Simulation summary

r2SCAN+rVV10 predicts that InAl3Te4 in P63mc (at 600 K) has a lattice contribution to the thermal conductivity along a within one grain of size 100 nm of 4.3 W m-1 K-1, an intragrain lattice thermal conductivity along b for a grain size of 100 nm of 4.3 W m-1 K-1 and a κL along c in a single 100 nm grain of 0.18 W m-1 K-1.
Experimentally, HfAl3 (I4/mmm) has a resistivity of 16.8 μΩ cm (293 K). PBEsol+SOC gives D023 hafnium trialuminide a resistivity ρa at T = 300 K of 9.8 uOhm cm and a resistivity parallel to c at 300 K of 20 uOhm cm.
r²SCAN predicts that Rh2LaGe2 in I4/mmm, no. 139 has a resistivity ρa at T = 300 K of 34 uOhm cm and a resistivity parallel to c at 300 K of 13 uOhm cm.
r²SCAN gives Al3LaSrO7 in Cmm2, no. 35 a first-neighbor distance r(Al–O) of 1.73 Å, a first-neighbor distance r(La–O) of 2.38 Å and a first-neighbor distance r(Sr–O) of 2.55 Å.